Calculated properties

tetragonal rubidium strontium chloride RbSrCl3 (space group P4/mbm) | DFT (PBEsol) | G_VRH 9.50 GPa | Young's modulus (Voigt–Reuss–Hill average) 25.10 GPa | c11 29.29 GPa | c12 21.69 GPa | c13 11.90 GPa | c33 64.90 GPa
monoclinic ordered Ba0.2Ca0.8Te0.2Se0.8 (space group C2/m) | hybrid DFT (HSE06) | calculated band-gap energy 2.53 eV
tetragonal intermetallic Pd4NiAl5 (space group P4/mmm), Ge_Al defect (site 1 of 3), on 1 of 20 sublattice sites | DFT (r2SCAN) | electronic DOS in a window of about ±0.4 eV centered on the Fermi energy 0.324 states/eV per atom
SrCaRuH6 (space group F-43m) | DFT (r2SCAN) | volume per atom 11.3 A^3/atom
HfZrIr6B (space group F-43m) | MACE-MPA-0 (machine-learned potential) | volume per atom 14.8 A^3/atom
monoclinic sodium plutonium chloride Na2PuCl6 (space group C2/m) | DFT (PBEsol) | formation energy per atom -1.79 eV per atom
rhombohedral intermetallic Sc2MoAl3 (space group R-3m), Vac_Sc^0 defect, supercell size: 24 atoms, reference: pure elements | DFT (LDA) | E_f 3.20 eV
CaLa2Ni2 (space group Cmmm), (100) surface, 4.1 Å film | r²SCAN+rVV10 | electronic DOS in a window of about ±0.2 eV centered on the Fermi energy 0.743 states/eV per atom
orthorhombic scandium silicide Sc2Si3 (space group Fdd2), Zr_Sc defect, on 1 of 12 sublattice sites | r²SCAN+SOC (remark: doubtful: it includes the strain energy of another functional's geometry) | energy of substitution -0.13 eV
cubic intermetallic TaRuCoZn (space group F-43m), (110)-oriented surface, thickness t = 4.2 Å | DFT (r2SCAN) | ⟨dNN⟩ 2.428 angstrom | slab thickness d between the centres of the outermost atoms 2.422 angstrom | shortest interatomic distance d_min 2.363 angstrom
γ-MoC (space group P-6m2), Rh_Mo defect, on 1 of 18 sublattice sites | BEEF-vdW | electronic DOS in a window of about ±0.4 eV centered on the Fermi energy 0.258 states/eV per atom
barium cobalt nitride BaCo2N2, film with its surfaces parallel to the (101) planes, around 8 Å in thickness, indices relative to the ordered structure's axes, outermost Co exchanged for Fe | WC | net spin moment 0.13 Bohr magnetons per atom
monoclinic cesium calcium cadmium sulfide Cs2CaCd2S4 (space group C2/m), Vac_Cd^0 defect, 36 atoms/cell | DFT (r2SCAN) (remark: doubtful: the moment doesn't fit the electron count, so bands are partly filled on this k-mesh) | total spin magnetic moment of the cell 1.486 μ_B | max. atomic spin moment ms 0.683 μ_B
monoclinic ordered In0.5Al0.5P0.5Sb0.5 (space group Cc), (010)-oriented surface, thickness t = 17.0 Å | HISS+SOC | calculated band-gap energy 1.64 eV
SiAsS, As_S^0 defect in a sheet, 36 atoms/cell | hybrid DFT (HSE06) (remark: doubtful) | CBM depth below vacuum 4.65 eV
AgZn2AlS4 (space group I-42m) | hybrid DFT (HSE06) | volume per atom 20.6 A^3/atom